Computed values

We ran DFT-r2SCAN on Na2HgSiTe4 (I-42m) and found that its directional harmonic mean hole mass ⟨1/m_h*⟩⁻¹ is 0.879 m_e.
When Sr2HfAlO6 (Fm-3m) is calculated with DFT-PBEsol, the mean density of states in a window of roughly ±0.2 eV centred on E_F is 0.491 states/eV per atom, the G_VRH is 90.58 GPa, the Hill Young's modulus E_H is 229.6 GPa, the elastic stiffness constant C11 is 303.2 GPa, the elastic stiffness constant C12 is 95.24 GPa and the elastic stiffness constant C44 is 82.61 GPa.
When CuBS2 (I-42d) is calculated with DFT-r2SCAN, the average volume per atom is 14.1 Å^3/atom.
We ran DFT-HSE06 on Ge2N2O (Imm2) (biaxial ε_∥ = +1.6%, (001) plane) and found that its calculated smallest valence-to-conduction band gap at the same k-point is 4.326 eV.
We ran r²SCAN+rVV10 on TaRu (Pmmn) (lattice fixed to that of MoRu) and found that its mean density of states in a window of roughly ±0.4 eV centred on E_F is 1.031 states/eV per atom.
We ran DFT (LDA) on KYSSe (R3m) and found that its electron band mass is 0.49 m_e.
When Cs2NiPdCoS4 (C2/m) is calculated with DFT-HSE06, the highest phonon frequency at q = 0 for the cell used in the calculation is 380.9 1/cm, the maximum atom-resolved spin moment is 1.103 Bohr magnetons and the energy relative to the composition-weighted average of Cs2Pd2CoS4 and Cs2Ni2CoS4 in their Fmmm forms is -2.596 meV atom⁻¹.
We ran DFT-r2SCAN on W2CoPt (Pmm2) and found that its heat of formation is 0.01 eV atom⁻¹.